DFT results

YCu₂As₂(112̄0) surface (P3̄m1, trigonal), 6.0 Å thick by HSE06 -> computed E_gap 0.00 eV
BaPtGe₃(100) surface (I4mm, tetragonal), 9.1 Å thick by r²SCAN -> computed E_gap 0.00 eV
Hf₄NiGe(100) surface (I422, tetragonal), 12.9 Å thick by HSE06 -> computed E_gap 0.00 eV
ScAlGe(100) surface (C2/m, monoclinic), 16.4 Å thick by HSE06 -> computed E_gap 0.00 eV